| compound | case | theory | remark | quadrupole coupling C_Q of ¹¹⁵In [MHz] |
|---|---|---|---|---|
| a-InGaZnO4 | In atom (bonded to 5 O; 3.60 Å from the defect) at interstitial H (charge -1; as H on metal; nearest metals Ga at 1.7 Å, Zn at 1.7 Å, Zn at 2.8 Å, Ga at 3.1 Å and Zn at 3.2 Å) | HSE06 on r2SCAN geometries | such values missed their lab check, which had only other elements; a learned potential made the glass; usually not the lowest form at this charge | -300 |